| Compound | Space group | Case | Theory | Result |
|---|---|---|---|---|
| GaZn2Cu | P4/mmm | - | PET-MAD-S 1.6 (machine-learned potential) | frequency of the lowest Γ-point optical mode (negative values denote imaginary frequencies) 102.8 cm-1 |
| Zn3HgSe2Te2 | P3m1 | +1.5% strain applied along the [11-20] axis | HSE06 hybrid DFT | theoretical smallest valence-to-conduction band gap at the same k-point 0.514 eV |
| In2Ag3PdZr2 | P-4m2 | - | r2SCAN meta-GGA | electronic density of states near the Fermi level (within about 0.2 eV) 0.259 states/eV per atom |
| In4BP4Sb | R3m | at p = 3 GPa | GGA-PBEsol | theoretical energy gap 0.00 eV |
| HfMg2O4 | C2/m | - | SCAN | theoretical smallest valence-to-conduction band gap at the same k-point 4.360 eV |
| La2Pt4Zn3Ag | C222 | - | GGA-PBEsol | bulk elastic modulus 117 GPa |
| Ni6TiP4 | P-6m2 | - | TPSS | electronic density of states near the Fermi level (within about 0.4 eV) 0.645 states/eV per atom |
| YLa3O6 | Cm | - | GGA-PBEsol | maximum zone-centre phonon frequency ω_max of the modelled cell 540.7 cm-1; energy of mixing ΔE_mix (reference states: Y2O3 and La2O3, both in space group C2/m) 17.16 meV per atom |